When C7H3IN4 (P21) (P = 4.5 GPa) is calculated with PET-OMAD-S+D3(BJ) (machine-learned potential), the lowest optical-branch frequency at the BZ center (negative for an imaginary mode) is -132.4 cm-1. When Ba3CaLa2N4 (Pm) is calculated with GGA-PBEsol, the volume per atom is 25.1 Å^3/atom. When TaSe5 (Cmcm) (biaxial ε_∥ = +1%, (100) plane) is calculated with HSEsol, the electronic density of states near the Fermi level (within about 0.4 eV) is 0.261 states/eV per atom. When Mo4Se3Te5 (Cm) is calculated with LDA (remark: doubtful: it includes the strain energy of another functional's geometry), the heat of formation is -0.38 eV per atom. When ScMn2Ga5 (I4/mmm) (spin-paired calculation) is calculated with r²SCAN (remark: doubtful: it includes the strain energy of another functional's geometry), the energy difference ΔE with respect to the ferromagnetically initialised state is 1118 meV per Mn atom. When Ge2ZrSnO6 (Pm) is calculated with LDA (remark: doubtful: it includes the strain energy of another functional's geometry), the heat of formation is -2.20 eV per atom. When Hf2PtS2Se4 (Cm) (-2% [001] uniaxial strain) is calculated with r2SCAN+D3(BJ), the a is 13.95 Å, the lattice parameter b is 3.684 Å, the lattice constant c is 8.439 Å, the calculated density is 7.452 g/cc, the nearest-neighbor distance averaged over all atoms is 2.511 Å and the distance from selenium to the closest atom in its first coordination shell is 2.516 Å. When MgScAu (P-62m) is calculated with HSE, the volume per atom is 20.3 Å^3/atom. When TaCoRu (P63/mmc) is calculated with RPA@r2SCAN, the heat of formation is -0.23 eV per atom. We ran GGA-PBEsol on Hf2Ti2PdCu (Cmmm) (biaxial ε_∥ = -3.6%, (001) plane) and found that its volume per atom is 16.4 Å^3/atom. When SrSn2Se3 (Immm) (+2.4% [010] uniaxial strain) is calculated with HSE, the volume per atom is 29.2 Å^3/atom. We ran r2SCAN+D3(BJ) on C10H2Cl2O2S2 (P21/c) (P = 8 GPa) and found that its lowest optical-branch frequency at the BZ center (negative for an imaginary mode) is 10.68 cm-1. When C4H4N8 (P21/c) (P = 6 GPa) is calculated with TASK, the calculated min. direct gap is 2.454 eV. When W2Co3Ag3 (Amm2) (shear strain of +0.75% between the [100] and [001] directions) is calculated with LDA, the electronic density of states near the Fermi level (within about 0.2 eV) is 1.026 states/eV per atom. We ran r2SCANh on Ba6ZrO8 (Fm-3m) and found that its volume per atom is 20.7 Å^3/atom. We ran HSE06+D3 on O (Cmme) and found that its a is 2.994 Å, its lattice parameter b is 7.988 Å, its lattice constant c is 4.252 Å, its calculated density is 2.090 g/cc and its nearest-neighbor distance averaged over all atoms is 1.207 Å. Experiment gives O2 (solid, Pm-3n) a density of 1.359 g/cm³ (solid at melting point). When Co5CuAl4 (P4/mmm) (P = 5 GPa) is calculated with GGA-PBEsol, the electronic density of states near the Fermi level (within about 0.2 eV) is 0.666 states/eV per atom, the spin polarization around the Fermi energy is -34.47 % and the largest on-site spin moment is 0.343 μ_B. When Sr2TiBiS6 (R-3) is calculated with MACE-MPA-0 (machine-learned potential), the volume per atom is 24.9 Å^3/atom. We ran HSE on kesterite-type copper zinc tin selenide (biaxial ε_∥ = +1.5%, (110) plane) and found that its calculated min. direct gap is 0.698 eV. When unstrained Cu2ZnSnSe4 (kesterite, I-4) is measured, the band gap is 1.05 eV (direct, at zone centre, diffuse reflectance and transmission). We ran HSE06+D3(BJ) on CdIn2S4 (cadmium thioindate) (R3m) and found that its calculated min. direct gap is 0.425 eV. Experimentally, CdIn2S4 (Fd-3m) has a smallest direct gap of 2.62 eV (300 K, absorption). When Co4ZnGa3 (P4/mmm) is calculated with HSE, the heat of formation is -0.01 eV per atom. When Cu2Al3 (I4/mmm) is calculated with LDA, the electronic density of states near the Fermi level (within about 0.2 eV) is 0.335 states/eV per atom. When Sc2ZrNiCu2Ga3 (Ima2) is calculated with HSE (remark: doubtful: it includes the strain energy of another functional's geometry), the energy relative to the ordered Amm2 structure is -3.257 meV atom⁻¹. When Sc3FeS6 (R-3) (ferromagnetically ordered) is calculated with GGA-PBEsol, the volume per atom is 18.9 Å^3/atom.